Calculated properties

1. ScOCl, bromine at the chlorine position in a sheet, on 1 of 8 sublattice sites: rSCAN (remark: doubtful: it includes the strain energy of another functional's geometry) substitution energy 0.45 eV
2. ZrP2O7 [#58], arsenic at the phosphorus position, on 1 of 8 sublattice sites: MACE-MPA-0 (machine-learned potential) substitution energy 4.02 eV
3. Cu4InSb [F-43m], Pb substituting for Sb, 1 in 4: PET-MAD-S 1.6+D3(BJ) (machine-learned potential) substitution energy -0.01 eV
4. Ti5Sn3 [#193], gold at the tin position, on 1 of 12 sublattice sites: r2SCAN meta-GGA substitution energy 0.30 eV
5. wolframite-type ScNbO4 [#13], ruthenium at the scandium position, on 1 of 4 sublattice sites: DFT (PBEsol) substitution energy 7.88 eV
6. CuInSSe [I212121], Pb substituting for Cu, 1 in 8: DFT (PBEsol) substitution energy 1.41 eV
7. ordered Cd0.5Zn0.5O [#3], indium at the cadmium position (site 2 of 2), on 1 of 6 sublattice sites: PET-OMat-S (machine-learned potential) substitution energy -0.52 eV
8. In5AlAs3Sb3 [#6], lead at the indium position (site 4 of 5), on 1 of 10 sublattice sites: PET-MAD-S 1.6 (machine-learned potential) substitution energy 0.95 eV
9. Ba2Mg3In4Al [#21], zinc at the magnesium position (4-fold site), on 1 of 9 sublattice sites: r2SCAN meta-GGA substitution energy 0.19 eV
10. CdI2-type PdTe2, iron at the palladium position, on 1 of 9 sublattice sites: r2SCAN meta-GGA substitution energy 1.10 eV
11. RuRh5Al6 [Immm], Ga substituting for Al (next to 6 Rh and 2 Ru), 1 in 12: DFT (PBEsol) substitution energy 0.74 eV
12. ZrPd6In [P4/mmm], Sc substituting for Zr, 1 in 4: DFT (PBEsol) substitution energy 0.20 eV